First-principles data

Calculations on BiLi$_{9}$Sb$_{2}$ [Immm, #71] (-1.5% isotropic strain within the (001) plane) with GW (G₀W₀@r2SCAN) (remark: doubtful: the k-mesh, or the interpolation on it, may be too coarse) yield a calculated band gap of 1.1 eV.
Calculations on AuBr$_{3}$ [R$\bar{3}$m, #166] with MS2 yield a calculated band gap of 0.0 eV.
With r2SCAN+rVV10, we obtain for CuGa$_{2}$Te$_{4}$ [C2, #5] a calculated band gap of 0.0 eV.
With r²SCAN, we obtain for MoMnGe [P-62m] a calculated band gap of 0.0 eV.
With GW (G₀W₀@PBE), we obtain for CsH [Fm-3m] (on the lattice of RbH) a calculated band gap of 3.8 eV.
Calculations on Mo$_{2}$Se$_{3}$Te$_{5}$W$_{2}$ [Cm, #8] (under an applied pressure of 4 GPa) with rev-vdW-DF2 yield a calculated band gap of 0.5 eV.
Calculations on Cl$_{5}$Lu$_{2}$Na$_{2}$Sb [I4/mmm, #139] (under an applied pressure of 1 GPa) with HSE06+D3(BJ) yield a calculated band gap of 0.9 eV.
With r2SCAN+rVV10, we obtain for O$_{8}$TiW$_{2}$ [P$\bar{3}$m1, #164] (in the ZrW$_{2}$O$_{8}$ lattice) a calculated band gap of 2.8 eV.
Calculations on AgTi$_{2}$ [Cmmm, #65] with vdW-DF-cx yield a calculated band gap of 0.0 eV.
With PBEsol+DMFT, we obtain for LuMnRuGe2 [I-4m2] a calculated band gap of 0.0 eV.
Calculations on MoS$_{2}$ [P4$_{2}$/mnm, #136] with HSE06 yield a calculated band gap of 0.0 eV.
Calculations on HgNi$_{2}$Ta [P4/mmm, #123] with HSE06 yield a calculated band gap of 0.0 eV.
Calculations on BeS$_{3}$Se$_{2}$Zn$_{4}$ [R3m, #160] with r²SCAN yield a calculated band gap of 2.2 eV.
Calculations on Ca1 Co1 Cu4 O6 [Pmm2] with PBEsol yield a calculated band gap of 0.0 eV.
With PBEsol, we obtain for MnPd [P4/mmm, #123] a calculated band gap of 0.0 eV.
Calculations on AuH$_{3}$Rb$_{4}$ [Fmmm, #69] with r²SCAN (remark: doubtful: the cells may differ in a second way, such as a distortion that only some of them made, so their differences needn't come from the stated change) yield a calculated band gap of 2.3 eV.